First-principles data

Formula, System, Theory, Remark, "In 1s binding energy shift without final-state effects, relative to the In average in the defect-free film [eV]", Initial-state In 1s core-level binding energy shift relative to the same atom in the defect-free structure [eV]
melt-quenched amorphous InGaZnO4 (quench rate 270 K/ps), "In atom (bonded to 5 O; to 6 O without the defect; 2.64 Å from the defect) at an O vacancy (charge +2; the missing O was bonded to 2 In and 1 Zn; nearest metals Zn at 2.0 Å, In at 2.0 Å, In at 2.6 Å, Ga at 3.1 Å and Ga at 3.2 Å)", DFT-r2SCAN, "not checked against measurements; a learned potential made the glass; without the cell's charged background, about 0.2 eV higher per unit of positive charge; with the core hole its sign may differ", -0.06, 0.61